Calculations on Sn on Ga's site next to a vacancy of Ga in β-Ga2O3 (space group C2/m) (charge 0, spin 1, on the Ga site with 4 O at a mean 1.84 Å and the Ga site with 4 O at a mean 1.84 Å, about C2h symmetry, nucleus: O with 4 Ga at 1.88 to 2.10 Å, 2.77 Å from the atom with the most spin, mean of 4 alike) with DD-PBE0 on HSE06 geometries yield an a_iso(¹⁷O) of -1.94 MHz, a ¹⁷O dipolar hyperfine coupling T (A∥ = a_iso + 2T) of -2.15 MHz, a ¹⁷O quadrupolar coupling constant CQ of -2.30 MHz and a ∫(ρ↑ − ρ↓) dV over the atom's Voronoi cell of 0.022 electrons.

With r²SCAN+rVV10, we obtain for the reaction O-Sn(tBu)(NMe2)2* + H2O → O-Sn(tBu)(NMe2)(OH)* + HNMe2 (co-reactant's ligand exchange; following O-H* + Sn(tBu)(NMe2)3 → O-Sn(tBu)(NMe2)2* + HNMe2; the grafted Sn is bonded to one O of the surface) on α-cristobalite SiO2(101) with 4.9 single silanols per nm² (1.63 nm² cell) a TS bond length of the new Sn-O bond of 2.57 Å, a TS bond length of the new H-O bond of 1.56 Å, a TS bond length of the new H-N bond of 1.41 Å, a transition-state O-H bond length, shorter of the two bonds broken of 1.01 Å, an interatomic O-H distance at the TS for the longer of two bonds that break of 1.10 Å and a TS bond length of the scissile Sn-N bond of 2.12 Å.

Calculations on adsorbed SiH3I on Co/Si-terminated CoSi2(110) with rev-vdW-DF2 yield a ΔZPE_ads of -0.01 eV, an adsorbate net charge from Bader charge analysis of -0.09 e, a ΔΦ_ads at an area of 1.21 nm² per adsorbate of -0.28 eV and a highest unscaled harmonic adsorbate frequency ω_max of 2123 1/cm.

Calculations on a complex of Zn at a substitutional site and Zn at a substitutional site (Zn_{Si}–Zn_{Si}) in diamond cubic elemental silicon (space group Fd-3m) (net spin 2 μB at charge 0 and 1 μB at charge -1) with HSE06 + one-dimensional multiphonon theory (remark: the spin is unsure; from an extrapolated curve; other routes probably dominate; such values missed their lab check badly, and real capture can be far faster) yield a direct non-radiative multiphonon capture cross-section for holes at 300 K, defect initially in charge state -1 of 1.8e-16 cm², a direct non-radiative multiphonon capture cross-section for holes at 150 K, defect initially in charge state -1 of 3.4e-17 cm², a direct non-radiative multiphonon capture cross-section for holes at 450 K, defect initially in charge state -1 of 5.8e-16 cm², a hole capture coefficient Cp at 300 K by direct multiphonon capture, initial charge state -1 of 2.8e-09 cm³/s and an Ea of the hole-capture cross-section σp(T) around 300 K (initial charge state q = -1) of 0.07 eV.